Calculated properties

Cu(111) [Fm$\bar{3}$m] on LaNbO$_4$(010) [C2/c] was studied in r2SCAN+rVV10 (remark: this method failed a lab check: work of separation), where its work of separation equals 0.848 J/m2.

Within r2SCAN+rVV10, AlGaN$_2$(010) [Pmc2$_1$] [wurtzite (10-10)] on MgAl$_2$C$_2$(10$\bar{1}$1) [P$\bar{3}$m1] is found to have a work of separation of 1.48 J/m2, a shortest distance across the interface of 1.92 Å and an interface dipole potential of 0.420 eV.

Within r²SCAN, In3Zn on amorphous HfO2 (remark: a learned potential made the glass; this method failed a lab check: effective work function on HfO₂) is found to have an effective work function of the metal on the dielectric of 3.91 eV.

RuP$_2$(010) [Pnnm]/MoSe$_2$(0001) [P6$_3$/mmc] was studied in r2SCAN+rVV10 with HSE06 band edges, where its valence band lineup (RuP$_2$ measured from MoSe$_2$) equals -0.649 eV and its conduction band lineup (RuP$_2$ measured from MoSe$_2$) equals -1.00 eV.

Within r2SCAN+rVV10 with HSE06 band edges, P21/m Ta2Se3(10-1) on R-3 ZnPdF6(01-12) (remark: this method failed a lab check: a barrier's change between two metals on one substrate) is found to have an E$_c$ − E$_F$ at the interface of 1.19 eV and an E$_F$ − E$_v$ at the interface of 2.72 eV.

Fd-3m ZrMo2(111) on Pnnm In4Te3(010), fit 2 was studied in r2SCAN+rVV10 with HSE06 band edges (remark: this method failed a lab check: a barrier's change between two metals on one substrate), where its E$_c$ − E$_F$ at the interface equals 0.145 eV and its E$_F$ − E$_v$ at the interface equals 0.322 eV.

Within r2SCAN+rVV10 with HSE06 band edges, P4/nmm LaOF(100) on Fd-3m Ge(100), fit 4 is found to have a valence band lineup (LaOF measured from Ge) of -3.74 eV and a conduction band lineup (LaOF measured from Ge) of 1.98 eV.

the Ru/Ge(110) metal-semiconductor junction was studied in r²SCAN, where its interface energy per unit area equals 1.15 J/m2.

Sr(0001) [P6$_3$/mmc] on BaSiN$_2$(010) [Cmce] was studied in r2SCAN+rVV10 (remark: this method failed a lab check: work of separation), where its work of separation equals 0.480 J/m2.

Within r2SCAN+rVV10 with HSE06 band edges, P-3m1 TiS2(0001) on C2/m NiPS3(001) is found to have a valence band lineup (TiS$_2$ measured from NiPS$_3$) of 0.904 eV and a conduction band lineup (TiS$_2$ measured from NiPS$_3$) of -1.47 eV.

Fm-3m Rb2SnCl6(110) on F-43m ZnSe(110) was studied in r2SCAN+rVV10 with HSE06 band edges, where its valence band lineup (Rb$_2$SnCl$_6$ measured from ZnSe) equals -2.50 eV and its conduction band lineup (Rb$_2$SnCl$_6$ measured from ZnSe) equals -1.07 eV.

Pm-3n Nb3Sn(110) on Fm-3m HfO2(110), fit 2 was studied in r2SCAN+rVV10 with HSE06 band edges (remark: this method failed a lab check: a barrier's change between two metals on one substrate), where its E$_c$ − E$_F$ at the interface equals 1.13 eV and its E$_F$ − E$_v$ at the interface equals 4.30 eV.

a CoSi$_2$(111) [Fm$\bar{3}$m]/Si$_3$N$_4$(10$\bar{1}$0) [P31c] Schottky contact was studied in r2SCAN+rVV10 with HSE06 band edges (remark: this method failed a lab check: a barrier's change between two metals on one substrate), where its E$_c$ − E$_F$ at the interface equals 3.68 eV and its E$_F$ − E$_v$ at the interface equals 2.46 eV.

Mg$_2$Si(111) [Fm$\bar{3}$m]/GaAs(110) [F$\bar{4}$3m] was studied in r2SCAN+rVV10 with HSE06 band edges, where its valence band lineup (Mg$_2$Si measured from GaAs) equals 0.246 eV and its conduction band lineup (Mg$_2$Si measured from GaAs) equals -0.522 eV.

Within r2SCAN+rVV10 with HSE06 band edges, GeTe(111) [Fm$\bar{3}$m]/Al$_2$O$_3$(0001) [R$\bar{3}$c] is found to have a valence band lineup (GeTe measured from Al$_2$O$_3$) of 3.59 eV and a conduction band lineup (GeTe measured from Al$_2$O$_3$) of -4.32 eV.

Within HSE06 with r2SCAN's spin-orbit shift, a GeSe/HfNI heterobilayer is found to have a calculated E$_g$(HfNI) of 1.37 eV and a calculated E$_g$(GeSe) of 1.82 eV.

Sr5Ge3 on Si(110) was studied in r2SCAN with HSE06 band edges, where its E$_c$ − E$_F$ at the interface equals 0.557 eV and its E$_F$ − E$_v$ at the interface equals 0.562 eV.

a film of CuAu(101) on TaN-terminated Ta$_2$N($\bar{1}$2$\bar{1}$1) (ε-Fe2N type) was studied in r2SCAN+rVV10, where its work of separation equals 3.10 J/m2, its W$_{adh}$ (upper limit 2 × metal surface energy) equals 2.81 J/m2, its wetting angle θ equals 0 degrees and its interfacial separation equals 2.21 Å.

TeO$_2$(100) [P4$_1$2$_1$2]/MgTe(11$\bar{2}$0) [P6$_3$mc], fit 3 was studied in r2SCAN+rVV10 with HSE06 band edges, where its valence band lineup (TeO$_2$ measured from MgTe) equals -1.96 eV and its conduction band lineup (TeO$_2$ measured from MgTe) equals -0.949 eV.

Within r2SCAN+rVV10, V$_2$C(110) [Pbcn] on LuRh$_2$(110) [Fd$\bar{3}$m] is found to have a work of separation of 5.15 J/m2, a shortest distance across the interface of 2.41 Å and a contact potential difference of -0.476 eV.

Within r2SCAN+rVV10 with HSE06 band edges, a film of Sb(0001) on La$_2$O$_3$(0001) (A-type sesquioxide type) is found to have an E$_c$ − E$_F$ at the interface of 3.13 eV.

RuAl(110) on ZrO2(110) (polar orthorhombic hafnia structure) was studied in r2SCAN+rVV10, where its interfacial separation equals 1.80 Å.

Within r2SCAN+rVV10, Y$_3$Ge$_5$(001) [Fdd2] on BaTiO$_3$(100) [P4mm] (remark: this method failed a lab check: work of separation) is found to have a work of separation of 1.31 J/m2.

Within r2SCAN+rVV10, GaAs(110) [F$\bar{4}$3m] on NaBr(100) [Fm$\bar{3}$m] is found to have a work of separation of 0.184 J/m2, a shortest distance across the interface of 2.94 Å and an interface dipole potential of 0.547 eV.

Within r2SCAN+rVV10, a MoSeS/HfNCl heterobilayer is found to have an interlayer adhesion energy of 14.8 meV/Å^2, an interlayer spacing of 3.35 Å and an interface dipole energy of 0.0987 eV.

KF(100) [Fm$\bar{3}$m] on Sc$_2$Si$_2$O$_7$(110) [C2/m] was studied in r2SCAN+rVV10, where its work of separation equals 0.696 J/m2, its shortest distance across the interface equals 2.07 Å and its interface dipole potential equals -2.93 eV.

Within r2SCAN+rVV10, CaNb$_2$O$_4$(010) [Pbcm] on ZnO(11$\bar{2}$0) [P6$_3$mc] is found to have a work of separation of 1.64 J/m2, a shortest distance across the interface of 2.08 Å and an interface dipole potential of -2.12 eV.

Within r2SCAN+rVV10, F-43m GaAs(100) on P21/c NdS2(100) is found to have a work of separation of 1.01 J/m2, a shortest distance across the interface of 2.55 Å and an interface dipole potential of 0.0532 eV.

Within r2SCAN+rVV10, Fm-3m Ag(110) on Pm-3n Mo3Ga(110) is found to have a work of separation of 3.39 J/m2, a shortest distance across the interface of 2.70 Å and a contact potential difference of 0.283 eV.

Within r2SCAN+rVV10, Sn(110) [I4$_1$/amd] on VP(10$\bar{1}$0) [P6$_3$/mmc] is found to have a work of separation of 1.37 J/m2, a shortest distance across the interface of 2.53 Å and a contact potential difference of -0.343 eV.

Within r2SCAN+rVV10, P42/mnm RuO2(110) on Pnma PtSi(101) is found to have a work of separation of 2.31 J/m2, a shortest distance across the interface of 1.67 Å and a contact potential difference of 0.734 eV.

Within r²SCAN, the HfGe$_2$/GaAs(110) metal-semiconductor junction is found to have an interface energy per unit area of 0.693 J/m2.